MgHfSi2O7 (space group C2), substitutional gold on the magnesium site (AuMg), substitution level 1/4 by DFT (PBE) => net spin moment of the cell 1 μB, largest spin moment on one atom 0.487 μB
ordered WSe1.75Te0.25 (space group Pm), neutral selenium vacancy (VSe) (site 7 of 7), relative to the pure elements, supercell of 24 atoms by rSCAN (remark: doubtful: it includes the strain energy of another functional's geometry) => formation energy 3.14 eV